[r²SCAN] K2(H2O2)(C2O4) (space group C2/c, no. 15): first-neighbor distance r(H–O) = 1.01 Å, first-neighbor distance r(C–O) = 1.25 Å, first-neighbor distance r(K–O) = 2.72 Å
[r²SCAN] Cu2V2O7 (space group Fdd2): second-order elastic constant C44 = 39.8 GPa, second-order elastic constant C55 = 36.9 GPa, second-order elastic constant C66 = 46.3 GPa
[r²SCAN] Mg6Ir2Cu (space group P-3m1, no. 164): optical dielectric constant (real part, 633 nm) = -3.5, optical dielectric constant (imaginary part, 633 nm) = 14
[r2SCAN+rVV10] La5IrS4 (space group I4/m, no. 87): perceptual lightness L* = 52, a* = 11, CIELAB yellow-blue coordinate b* = -15, C* = 19
[r2SCAN+U] K2Ni2TeO6 (space group C2/m, no. 12): electron effective mass m* = 0.52 m_e
[r²SCAN] ScRuGa (space group Imma): d ln μ/d ln V of the magnetic moment μ = 3.56, K = 145 GPa
[r2SCAN+rVV10] C44H22F4N4 (space group P-1): electron DOS effective mass = 2.8 m_e, electron effective density of states (Nc) at 300 K = 1.2e+20 cm⁻³, CB1–CB2 separation = 2.14 eV, valence-band hole effective mass = 2.4 m_e, effective hole mass for density of states calculations = 4.1 m_e, VB effective density of states at 300 K = 2e+20 cm⁻³
[r2SCAN+U] Li2TlCrF8 (space group Cmmm, no. 65): formation energy = -2.74 eV/atom
[r2SCAN+U] MnPaGe2O8 (space group I-4m2, no. 119): Mn 3d orbital occupancy per atom = 4.9, occupied Mn 3d band center relative to the Fermi level = -3.17 eV, Pa 6d orbital occupancy per atom = 1.6, occupied Pa 6d band center relative to the Fermi level = -3.39 eV, Pa 5f orbital occupancy per atom = 1.4, occupied Pa 5f band center relative to the Fermi level = -2.11 eV
[r2SCAN+rVV10] (NH4)2Pd(C2O4)2·2H2O (space group P21/c, no. 14): first-neighbor distance r(H–O) = 0.97 Å, first-neighbor distance r(N–H) = 1.03 Å, first-neighbor distance r(C–O) = 1.22 Å, first-neighbor distance r(Pd–O) = 2.01 Å
[r²SCAN] Zr10Sn3Bi3 (space group P-62m, no. 189): Bi 6s orbital occupancy per atom = 1.5, occupied Bi 6s band center relative to the Fermi level = -12.15 eV, Bi 6p orbital occupancy per atom = 3.5, occupied Bi 6p band center relative to the Fermi level = -3.82 eV
[r²SCAN] TiNiCuGa (space group F-43m, no. 216): Ti 3d orbital occupancy per atom = 3.0, occupied Ti 3d band center relative to the Fermi level = -2.22 eV, Ni 3d orbital occupancy per atom = 8.8, occupied Ni 3d band center relative to the Fermi level = -2.16 eV, Cu 3d orbital occupancy per atom = 9.7, occupied Cu 3d band center relative to the Fermi level = -3.70 eV
[r²SCAN] BaAuGa2Ge (space group I-4m2, no. 119): Ba 5p orbital occupancy per atom = 5.9, occupied Ba 5p band center relative to the Fermi level = -13.55 eV, Au 5d orbital occupancy per atom = 9.6, occupied Au 5d band center relative to the Fermi level = -4.71 eV, Ga 4s orbital occupancy per atom = 1.3, occupied Ga 4s band center relative to the Fermi level = -6.39 eV
[r2SCAN+rVV10 shifted to the HSE06 gap] C14H15AlBCl4NO2 (space group P-1, no. 2): static refractive index n(0) = 1.72, clamped-ion dielectric permittivity ε(∞) = 2.98, refractive index at 589 nm = 1.76, Δn(λ → ∞) = 0.293, birefringence Δn at 589 nm = 0.339, Abbe coefficient = 24
[r2SCAN+rVV10] C12H14Cl2N2OSZn (space group P-1, no. 2): m_e* at 3° from a = 12 m_e, electron effective mass at 12° from [011] = 17 m_e, electron effective mass at 15° from [01−1] = 23 m_e
[r2SCAN+rVV10] RaAsH (space group R3m, no. 160): effective mass of conduction electrons within the a–b plane = 0.52 m_e, electron m* (∥ c) = 0.38 m_e